First-principles data

Within r2SCAN ΔSCF, a Ga atom (neighbours O at 1.83, 1.88 and 1.91 Å; H at 1.58 Å; nearest metal Zn at 2.70 Å; 1.55 Å from the defect) at an O vacancy holding one H (charge +1; as H on metal; the missing O was bonded to 1 In, 1 Ga and 1 Zn; nearest metals Ga at 1.5 Å, Zn at 2.4 Å, In at 3.3 Å, Zn at 3.4 Å and Zn at 3.4 Å) in low-density amorphous structure of InGaZnO4 at 5.24 grams per cubic centimetre (remark: not checked against measurements; a learned potential made the glass; without the cell's charged background, about 0.2 eV higher per unit of positive charge) is found to have a ΔBE(Ga 2p) relative to the Ga mean in the defect-free film of 0.18 eV.